DFT results

We ran B3LYP-D4/C-PCM with 12 explicit outer waters on aqueous [Ga(C6H6O7)(H2O)4]⁺ (octahedral, singlet, ligand bound by 1 alcohol O and 1 carboxyl O, protonated at carboxyl O ×2; ligand, in any protonation state: citrate) and found that its mean bond length from Ga to the ligand's alcohol O is 1.920 Å, its average Ga–O bond distance for coordinated carboxy groups is 1.984 Å, its mean bond length ⟨Ga–Ow⟩ is 2.023 Å, its nHB donated to outer-shell waters is 8 and its number of H-bonds accepted by the solute from the outer waters is 5.